Computed values

With PBE+D4, we obtain for P substituting for O in CIn2O [R3m, no. 160] (1/7 substitution) an electronic density of states near the Fermi level (within about 0.4 eV) of 0.176 states/eV per atom.
With rev-vdW-DF2, we obtain for MoNb2S8W [P-6m2, no. 187] (remark: doubtful) an electronic density of states near the Fermi level (within about 0.4 eV) of 0.361 states/eV per atom.